Computed values

Calculations on the (001) facet of Y2WN4 (space group Pnma, #62) with DFT (r2SCAN) yield a surface energy γ of 1.47 J m⁻².
With r²SCAN+rVV10, we obtain for the (0001) facet of KAcS2 (space group P63/mmc, #194) (alt. termination) (remark: may be polar) a surface energy γ of 1.17 J m⁻².
With r²SCAN+rVV10, we obtain for the (101) facet of Ag2HgGeTe4 (space group I-4, #82) a surface energy γ of 0.34 J m⁻².
With DFT (r2SCAN), we obtain for the (110) facet of LiZnP (space group F-43m, #216) a surface energy γ of 0.67 J m⁻².
Calculations on the (100) facet of KFeAlH6 (space group C2/m, #12) (NSP calculation) with r²SCAN+rVV10 yield a surface energy γ of 0.25 J m⁻².
With DFT (PBEsol), we obtain for the (110) facet of W2Mo5Tc4RuAl2 (space group P4/mmm, #123) a surface energy γ of 2.92 J m⁻².
With DFT (r2SCAN), we obtain for the (001) surface of Zr2CN (space group I41/amd) a surface energy γ of 1.65 J m⁻².
With r²SCAN+rVV10, we obtain for the (010) surface of SnGeS2 (space group Pmc21) a surface energy γ of 0.38 J m⁻².